| Formula | Symmetry | System | Functional | Remark | Result |
|---|---|---|---|---|---|
| an interstitial O2 molecule in amorphous In-Ga-Zn oxide (In:Ga:Zn = 5:1:3) | - | at a site beside a void where it rests at charge 0 as a triplet O2 molecule, with O bonded to Zn at 2.47 Å, In at 2.64 Å, and O bonded to Zn at 2.40 Å | r2SCAN | a learned potential made the glass; not checked against measurements, and a related check on crystals missed; one site in one model; in a larger cell the conduction band may take its electrons | (-2/0) charge transition level below the CBM 0.46 eV |
| PtAl | P213 | free-standing 1.09 nm diameter [111] nanowire, 54 atoms per repeat, as Al27Pt27 | r2SCAN | partly reconstructed from the ideal cut | mean bond-length relaxation (d_relaxed − d_ideal)/d_ideal from the ideal cut -1.4 %; maximum transverse internuclear separation d_max in the wire 10.1 angstrom |
| gaseous SiF2Br2 | - | name: dibromodifluorosilane | binary-encounter-Bethe (BEB) theory on Hartree-Fock orbitals with an ωB97M-V threshold | not checked against measurements | total electron ionization cross section at 100 eV 10.7 Å²; total electron ionization cross section at 200 eV 8.62 Å²; total electron ionization cross section at 500 eV 5.17 Å²; total electron ionization cross section at 1000 eV 3.16 Å² |
| dissociative electron attachment to gas-phase GaH2Br yielding GaH2⁻ + Br | - | - | r2SCAN-D4//ωB97X-D3(BJ) | not checked against measurements | minimum energy thermochemically required for the reaction at 0 K 2.88 eV |
| Rh self-diffusion along the coincidence interface of Rh(111) with N-terminated TiN(111) | - | matched at 16:13 surface cells, rotated by 13.9°, TiN strained by -0.4% and -0.4% | r2SCAN | this method missed its lab check; an idealized interface | diffusion barrier of the Rh vacancy along [-101] 1.39 eV; diffusion barrier of the Rh vacancy along [1-21] 1.39 eV; migration energy of the Rh self-interstitial atom (SIA) in the [-101] direction 1.52 eV; migration energy of the Rh self-interstitial atom (SIA) in the [1-21] direction 1.52 eV |
| interstitial B at the coincidence interface of tetragonal MoSi2(110) with two sheets of graphene | - | 1 solute per 0.71 nm², 4:13 surface-cell coincidence, twist 13.9°, graphene strain 2.1% and 1.8% | rev-vdW-DF2 | not checked against measurements; an idealized interface, with no sites tried inside the graphene | ground-state-site segregation energy from an interstitial site in bulk MoSi2 (negative if energetically favourable) -1.79 eV |
| gas-phase reaction [CH3][N]1[SiH]2[N]([CH3])[C]12[CH3] → [CH3][N]1[Si]2[N]([CH3])[C]12[CH3] + H | - | - | PBE0-D3(BJ) | not checked against measurements | Δ_rH(298 K) 287.5 kJ mol⁻¹; Δ_rS(298 K, 1 bar) 112 J/(mol K) |
| a-In–Ga–Zn–O with cation ratio In:Ga:Zn = 2:1:1 | - | In atom (bonded to 4 O; to 5 O without the defect; 2.65 Å from the defect) at an O vacancy holding one H (charge +1; as H on metal; the missing O was bonded to 3 In and 1 Ga; nearest metals In at 2.0 Å, Ga at 2.0 Å, In at 2.7 Å, In at 3.3 Å and Ga at 3.6 Å) | r2SCAN | not checked against measurements; a learned potential made the glass; without the cell's charged background, about 0.2 eV higher per unit of positive charge; with the core hole its sign may differ | initial-state chemical shift of the In 1s binding energy from its mean in the defect-free film 0.04 eV; defect-induced initial-state shift in the In 1s binding energy of the same atom 0.25 eV |
| a-SiO2 with a surface OH coverage of 4.1 per nm² | - | inhibitor layer of benzotriazole (bound by benzotriazole + OH* → C6H4N3* + H2O), grafting density 0.7 molecules/nm², 1.45 nm² simulation cell | r2SCAN+rVV10 | one patch of a glass that a learned potential made; the slab has a lower form | average N-Si distance in the surface bonds 1.79 angstrom; Bader charge of the largest adsorbed moiety of a molecule, averaged over the molecules -0.77 e; inhibitor-induced change in the dipole moment of the cell, relative to the uninhibited surface, positive if its positive end points away from the surface 0.31 e Å |
| otherwise H-covered 3C-SiC(001)-2×1 | - | band of the bend of SiH bonded to two C and Si (the lower in wavenumber of 2 such; one mode per cell) at the reacting site before the step C2H2(g) → C2H2* (at the two atoms of one dimer (bare Si and bare Si)), cell area 1.5 nm² | rev-vdW-DF2 | not checked against measurements; less sure, as it couples to atoms that were held | infrared intensity per cell for polarization perpendicular to the surface 0.4 km/mol |
| Si(100)-(2×1), with one H on each dimer atom | - | band of the bend of CH bonded to two C and Hf (mixed with the C-C stretch of CH bonded to two C and Hf; the 4th highest in wavenumber of 6 such; 2 modes per cell) at the reacting site after the step Si-H* + HfCp(NMe2)3 → Si-Hf(C5H5)(NMe2)2* + HNMe2, 1.2 nm² cell | r2SCAN+rVV10 | the product may have lower forms | intensity-weighted band center in the harmonic approximation 1032 1/cm; harmonic vibrational frequency upon H-to-D isotopic substitution 783 1/cm |
| dissociation of adsorbed SiBrCl into SiBr* and Cl* on Si-terminated C54 TiSi2(111) | - | - | optB88-vdW//rev-vdW-DF2 | not checked against measurements | reaction energy for separately adsorbed reactants and products 0.21 eV |
| F at the Σ11 (332)[1-10] symmetric tilt grain boundary in bcc Mo | - | interstitial, 1.07 solute atoms per nm² | r2SCAN + Landauer transport | this method missed its lab check on pure metals' clean boundaries; may not be converged | change in specific resistance relative to the clean grain boundary 0.017 fΩ m²; areal resistance 0.931 fΩ m²; average electron reflection coefficient 52.8 %; Landauer conductance per unit area 0.5677 ×10¹⁵ S/m² |
| ferroelectric o-phase (Pca21) ZrO2 (001) layer between two grounded Nb (110) contacts | - | abrupt single-domain model, 8 cation planes across the film, bcc Nb lattice-matched to the film by strain, cubic fluorite as the polarization reference | LDA on r2SCAN+rVV10 geometries | not checked against measurements | out-of-plane internal field E_int in the film (positive if parallel to the polarization) -1.4 MV/cm |
| O interstitial in an amorphous In-Zn mixed oxide (In:Zn = 1:2 by moles of metal) | - | at a site where it rests at charge 0 as a peroxide ion, with O bonded to Zn at 1.95 Å, Zn at 2.30 Å, In at 2.31 Å, and O bonded to Zn at 1.93 Å, Zn at 2.11 Å, Zn at 2.41 Å | HSE06 (relaxed in HSE06) | a learned potential made the glass; not checked against measurements, and a related check on crystals missed; one site in one model | (-1/0) charge transition level below the CBM 0.29 eV; (-2/-1) charge transition level below the CBM 0.84 eV; (-2/0) charge transition level above the VBM 1.51 eV; (-1/0) charge transition level above the VBM 1.78 eV; (-2/-1) charge transition level above the VBM 1.23 eV |
| reactant complex of the gas-phase oxidative addition Ir(C2H4)Cp + HI → IrH(C2H4)CpI | - | singlet state | ωB97X-D3(BJ) | - | entropy minus the summed entropies of the isolated reactants, all at 1 bar and 298 K -145.0 J/(mol K); q_Hirshfeld (first reactant fragment) -0.20 e |
| gas-phase dissociative ionization e⁻ + PMe2(NCO) → PMe(NCO)⁺ + CH3 + 2 e⁻ | - | - | r2SCAN-D4//ωB97X-D3(BJ) | not checked against measurements | minimum energy thermochemically required for the reaction at 0 K 10.71 eV |
| Sn-doped rutile TiO2 (1 Sn replacing Ti in 8 formula units) | - | (110) film coherently strained to SnO2, space group Cm, axes of the ideal rutile cell with a ≤ b | LDA | not checked against measurements; undoped rutile TiO2 comes out much too soft; includes local shifts around the defects | average a-axis polar displacement of titanium atoms 0.050 angstrom; mean Ti polar displacement ⟨u_b⟩ 0.050 angstrom; mean Ti polar displacement ⟨u_c⟩ 0.154 angstrom |
| monoclinic HfO2 | P21/c, monoclinic | Sc at the Hf position, μ_tot(q = +1) = 2 μB, μ_tot(q = 0) = 1 μB | HSE06 + one-dimensional multiphonon theory | the same atoms are lower as another defect; the host also self-traps holes; from an extrapolated curve; such values missed their lab check badly, and real capture can be far faster | hole-capture cross section of the 0 charge state at room temperature, direct multiphonon process 8.1e-17 cm²; hole-capture cross section of the 0 charge state at 150 K, direct multiphonon process 6.4e-18 cm²; hole-capture cross section of the 0 charge state at 450 K, direct multiphonon process 2.6e-16 cm²; C_p (300 K, direct multiphonon capture, defect charge q = 0 before capture) 5.4e-10 cm³/s; activation energy of the hole capture cross section near 300 K for charge state 0 0.09 eV |
| gas-phase reaction Pt(iPr-amd)2 + H2O → Pt(OH)(iPr-amd) + HiPr-amd | - | iPr-amd: N,N'-diisopropylacetamidinato | ωB97M(2)//PBE0-D3(BJ) | not checked against measurements | ΔH_rxn at 298 K 140.3 kJ mol⁻¹ |
| Si3Ge:N (P-4m2, [N] = 7.5×10²⁰ cm⁻³, 6.25% of Ge sites) | - | ordered alloy, periodic array of neutral dopants, at the undoped r2SCAN lattice, site symmetry m, no spin-orbit coupling | TASK on r2SCAN geometries | not checked against measurements | calculated undoped band-gap energy E_g0 0.756 eV |
| wurtzite ZnO with Mg on 50% of the cation sites | - | (0001) film at -1% biaxial strain, one quasi-random Zn24Mg24O48 cell | r2SCAN+rVV10 | - | mass density 4.349 g/cm3; effective IR-active phonon frequency for E ⊥ c 470 1/cm; effective polar phonon frequency along the c axis 435 1/cm |
| Cs7O | P-6m2 | r2SCAN structure | PBEsol + Boltzmann transport with a constant mean free path | not checked against measurements | [ρ(B) − ρ(0)]/ρ(0) (orbital, B ⊥ J, mean of three axes, Bλ = 100 T nm) 15 %; [ρ(B) − ρ(0)]/ρ(0) (orbital, B ⊥ J, mean of three axes, Bλ = 1000 T nm) 210 %; longitudinal orbital magnetoresistance Δρ/ρ at Bℓ = 100 T nm, averaged over three axes 7.5 %; longitudinal orbital magnetoresistance Δρ/ρ at Bℓ = 1000 T nm, averaged over three axes 59 % |
| a-In–Ga–Zn–O with cation ratio In:Ga:Zn = 4:2:3 | - | O atom (bonded to 1 In, 1 Ga and 2 Zn; to 1 Ga and 2 Zn without the defect; 2.69 Å from the defect) at interstitial H (charge -1; as a hydroxyl; nearest metals Zn at 2.3 Å, Ga at 2.3 Å, Zn at 2.6 Å, Zn at 2.7 Å and In at 2.7 Å) | HSE06 on r2SCAN geometries | such values missed their lab check; a learned potential made the glass; metals trap two of the electrons, and in HSE06 such forms are almost never as stable as charge +1 | C_Q(¹⁷O) 2.34 MHz |